a mean-field microkinetic model on rev-vdW-DF2 (worse than guessing on published processes) gives thermal ALD of Ru on Ru(0001) from Ru(cymene)(chd), then O3, then H2 (doses: 10 Pa for 2 s then 100 Pa for 10 s then 100 Pa for 10 s, with 5 s purges, chd: 1,3-cyclohexadiene, cymene: p-cymene) (remark: this model missed its lab check; the model has no sink for the precursor's carbon, so any that stays limits growth; no growth of Ru, with solid RuO2 favoured; that may be false, as this functional puts deposition too far uphill) a net growth per cycle (GPC) of Ru at 100 °C of 0.00 atoms/nm².